PBEsol gives SiO2: α-quartz with 1 N and 3 O added, in charge state −1, structure 4cde57 a total energy change from the initial state of -7.78 eV.
r²SCAN gives H_{i} in vanadium rhenium silicide (VRe2Si2) (I4/mmm) a binding energy (BE) of one additional H atom of -0.70 eV, a relaxation volume of one H interstitial of 3.8 Å³ and a M_tot(host cell + one H atom) − M_tot(host cell) of 1.14 μB.
HSE gives GaRhF6 (R-3) a calculated min. direct gap of 3.96 eV and a ρ_calc of 4.91 g cm⁻³.
r²SCAN predicts that K3MoO4(OH) (Cc) has a volume of 17 Å^3/atom.